Simulation summary

We ran DFT-PBEsol on rhenium molybdenum oxide (ReMoO<sub>6</sub>) [#123] (-2% isotropic strain within the (001) plane) and found that its D(E) averaged from about 0.2 eV below to about 0.2 eV above E<sub>F</sub> is 0.154 states/eV per atom, its E(ε) − E(0) is 24.67 meV/atom and its average in-plane stress (tensile positive) is -15.01 GPa. When lead zinc selenide (Pb<sub>6</sub>ZnSe<sub>7</sub>) [#166] (+2.4% [0001] uniaxial strain) is calculated with DFT-PBEsol, the V/N is 26.9 A^3/atom. We ran DFT-PBEsol on intermetallic CoMn [#164] and found that its V/N is 10.2 A^3/atom. We ran PBE+D3(BJ) on vanadium tungsten molybdenum sulfide (V<sub>2</sub>WMoS<sub>8</sub>) [#187] (-3% isotropic strain within the (0001) plane) and found that its out-of-plane strain normal to (0001) is 1.093 %.